Calculated properties

Formula, System, Theory, Remark, Result
sinoite (Si₂N₂O), "V_O–C_N pair, charge 0, spin 1/2, about C1 symmetry, nucleus: Si with 1 O at 1.63 Å and 3 N at 1.71 to 1.73 Å, 4.43 Å from the atom with the most spin", HSE06, the isotropic part lacks core polarization, weakest principal silicon-29 hyperfine coupling -5.77 MHz; median-magnitude eigenvalue of A(²⁹Si) -5.87 MHz; largest-magnitude principal value of the ²⁹Si hyperfine tensor -7.79 MHz
one added water molecule (whole or as two hydroxyls) in amorphous In-Ga oxide (In:Ga = 3:1), "at a site beside a void where it rests at charge 0 as two hydroxyls, with O bonded to Ga at 1.97 Å, In at 2.23 Å, In at 2.63 Å, and O bonded to Ga at 1.91 Å, In at 2.28 Å, Fermi level at the conduction band minimum, against water vapour", DD-PBE0, "a learned potential made the glass; not checked against measurements, and a related check on crystals missed; without dispersion; one site in one model", formation energy in charge state 0 -0.92 eV